Calculated properties

Compound; Space group; System; Functional; Remark; Result
HfF4 (amorphous); -; reaction Hf* + F* + Al(CH3)3(g) → Hf(CH3)* + AlF(CH3)2(g) at a top Hf atom (originally bonded to 6 F), 1.39 nm² cell; ωB97M-V//r²SCAN+rVV10; "not checked against measurements; one site of one small amorphous model"; reaction energy of the ligand's uptake 0.16 eV
SiGe; #216; struck Ge lattice atom, bonded to 4 Si, 144-atom cell at 0 K, kicked along [0.32 -0.48 1], 26° from pointing at a bonded neighbour, on a line that passes 1.1 Å from the Si atom 2.2 Å ahead, one trajectory after a recoil of 17.2 eV; r²SCAN molecular dynamics; -; "kinetic energy of the struck atom (at 668.33 fs) 0.57 eV; kinetic energy of the struck atom (at 996.23 fs) 0.04 eV"
clean Al0.5Ga0.5N(10-10); -; "reaction NH3(g) → NH2* + H* (dissociative adsorption; NH2 goes to the Ga atom and H to the N atom) at two bonded surface atoms (bare Ga and bare N), 1.27 nm² cell"; HSE06-D3(BJ)//r²SCAN+rVV10; "r2SCAN+rVV10 missed its lab check on barriers; one random arrangement of the alloy"; "transition-state energy (relative to the separated reactants) -0.81 eV; reverse barrier 1.29 eV"
dissociative attachment process e + SeOF3 → F⁻ + SeOF2 in the gas phase; -; -; CCSD(T)//ωB97X-D3(BJ); not checked against measurements; thermochemical threshold energy at 0 K -2.59 eV
aqueous [MoO2(C3H3O4)2(H2O)]; -; "distorted octahedral, singlet, ligand bound by 3 carboxyl O, protonated at carboxyl O ×2; ligand, in any protonation state: malonate"; ωB97M-V/SMD//B3LYP-D4 with no outer waters; -; "HOMO energy -10.858 eV; LUMO energy (may be a diffuse state) -0.598 eV; continuum solvation energy -148.8 kJ/mol; dipole moment 13.62 D"
Ta→Rh substitution (Ta in place of Rh) at the Σ3 (112)[1-10] symmetric tilt GB in CsCl-structure RhAl; -; substituting on the most open Rh site, one solute atom per 0.87 nm²; r²SCAN; not checked against measurements; segregation energy from a substitutional site in bulk RhAl (negative if bound) -1.19 eV
LaCu2Sn2; #129; r2SCAN structure; HSE06 + Boltzmann transport with a constant mean free path; the same calculation in r2SCAN missed its lab check; "ordinary weak-field Hall coefficient at 295 K (negative if electron-like) (field along a) 5.38 ×10⁻¹⁰ m³/C; ordinary weak-field Hall coefficient at 295 K (negative if electron-like) (field along c) 4.77 ×10⁻¹⁰ m³/C; ordinary weak-field Hall coefficient at 295 K (negative if electron-like) (averaged over directions) 5.18 ×10⁻¹⁰ m³/C"
pair of neutral V and Rh atoms in vacuum; -; lowest electronic state found, relative to the separate atoms; scalar-relativistic PBE0; not checked against measurements; "interaction energy (0.25 Å apart) 10575.1 eV; interaction energy (0.3 Å apart) 6935.0 eV; interaction energy (0.35 Å apart) 4641.0 eV; interaction energy (0.4 Å apart) 3239.6 eV; interaction energy (0.45 Å apart) 2327.7 eV; interaction energy (0.5 Å apart) 1711.7 eV"
HCO on Ir(111) with 11.6 preadsorbed F atoms per nm²; -; 1.03 nm² cell; rev-vdW-DF2; this method missed its lab check on clean surfaces; "formation energy (against CH4(g), H2O(g) and H2(g)) 0.81 eV; change in adsorption energy from the clean surface (positive if weaker) -0.32 eV"
organosilicate glass (SiCOH) with CH3/Si = 1 (Si22C22O33H66 model); -; one H2 molecule, at one cell's lowest site, centred 2.7 Å from the nearest atom of the undisturbed glass, closest contact H to H 2.46 Å, at rest; r²SCAN+rVV10; the glass is a bond-switching model; "harmonic wavenumber of the guest with the glass held still (highest mode) 4350 cm-1; harmonic wavenumber of the guest with the glass held still (2nd highest mode) 230 cm-1; harmonic wavenumber of the guest with the glass held still (3rd highest mode) 220 cm-1; harmonic wavenumber of the guest with the glass held still (4th highest mode) 140 cm-1; harmonic wavenumber of the guest with the glass held still (5th highest mode) 130 cm-1"
O vacancy in an W(110)-electrode stack of amorphous Al2O3 holding 6.2 more O per nm²; -; 7.9 Å from the electrode's outer plane at interface 2, in the amorphous Al2O3, at a site bonded to 3 Al, 8.8×10¹³ per cm²; LAK; one site in one model; charge state at the electrode's Fermi level 2 e
fourth transition state in the aqueous cleavage of the Si-O bond of Si(OSiH3)2(OCH3)-OSiH3 (a cluster model of SiO2) by water; -; "3 further explicit waters, in pure water, associative path; at this point: Si-O breaks"; ωB97M-V/SMD//B3LYP-D4; -; "Si-O Wiberg bond order (bond to the leaving group) 0.22; intrinsic atomic orbital charge on the central Si 1.89 e; intrinsic atomic orbital charge on the leaving O -0.86 e"
methylated amorphous SiO2 with 2.8 × 10¹⁴ Si-CH3/cm² and 1.4 × 10¹⁴ OH/cm² (SiOCH model); -; methanesulfonic acid adsorbed, 1.45 nm² cell; transition-state theory on ωB97M-V//r²SCAN+rVV10; "not checked against measurements; one patch of a glass that a learned potential made; the slab may have a lower form"; "Arrhenius activation energy of molecular desorption (250 °C) 0.90 eV; log10 of the rate constant of molecular desorption in s⁻¹ (150 °C) 7.0; log10 of the rate constant of molecular desorption in s⁻¹ (250 °C) 9.0; log10 of the rate constant of molecular desorption in s⁻¹ (350 °C) 10.4; log10 of the rate constant of molecular desorption in s⁻¹ (450 °C) 11.4"
aqueous-phase rupture of the Sn–O linkage in Sn(OH)3-OSn(OH)3, a cluster mimicking SnO2, by HF2⁻ in the presence of NH4⁺; -; 3 further explicit waters, etchant at 1 mol/L, its parts already together, a path on which the metal first binds the new group; ωB97M-V/C-PCM//B3LYP-D4; "this method missed its lab check; includes the metal's uptake of water; the metal may hold too few waters; forms with a further bridge, which can be much lower, were left out"; "Gibbs energy of the reactant complex relative to the separated reactants (25 °C) -67.4 kJ/mol; Gibbs energy of the first transition state relative to the separated reactants (Sn-F forms and H transfer, 25 °C) -41.3 kJ/mol; Gibbs energy of the first intermediate relative to the separated reactants (with the bond whole and a new group other than water on the metal, 25 °C) -115.3 kJ/mol; Gibbs energy of the second transition state relative to the separated reactants (Sn-F forms and 2 H transfers, 25 °C) -75.9 kJ/mol; Gibbs energy of the second intermediate relative to the separated reactants (with the bond whole and a new group other than water on the metal, 25 °C) -145.7 kJ/mol; Gibbs energy of the third transition state relative to the separated reactants (Sn-O breaks, 25 °C) -89.3 kJ/mol"
antipolar Pbca HfO2 (100) slab in vacuum (6 cation layers); -; indexed on a 10.0 × 5.2 × 5.0 Å cell, with 3 H2O taken up on each face per 26 Å² cell; r²SCAN+rVV10; not checked against measurements; "mean bond length of O bound to 4 cations (at the surface) 2.16 Å; mean Bader charge of O bound to 4 cations (at the surface) -1.34 e; mean bond length of OH bound to 1 cation (at the surface) 2.02 Å; mean Bader charge of OH bound to 1 cation (at the surface) -0.67 e; mean bond length of OH bound to 2 cations (at the surface) 2.13 Å; mean Bader charge of OH bound to 2 cations (at the surface) -0.68 e"
B interstitial at the Σ3 (112)[1-10] symmetric tilt grain boundary of CsCl-type NiAl; -; 2.49 solute atoms per nm²; r²SCAN; -; "shortest B-Ni distance 1.88 Å; shortest B-Al distance 2.15 Å; Bader charge of the B solute -1.40 e; expansion normal to the boundary, relative to the clean one 0.13 Å"